Task: estimate the PET-OMAD-S (machine-learned potential) result for Ga2InSbAs2 (P3m1).
Answer: lowest optical phonon at the zone centre (negative if imaginary) 38.80 cm⁻¹

Task: estimate the PBE result for orthorhombic Fe3Lu2Si5 (Ibam).
Answer: lowest optical phonon at the zone centre (negative if imaginary) 68.55 cm⁻¹

Task: estimate the PET-OMat-S (machine-learned potential) result for monoclinic Cu3Fe3Se4 (Cm).
Answer: lowest optical phonon at the zone centre (negative if imaginary) 51.96 cm⁻¹

Task: estimate the PBE+D3(BJ) result for trigonal Te (P3121) (at 4.5 GPa).
Answer: lowest optical phonon at the zone centre (negative if imaginary) 81.55 cm⁻¹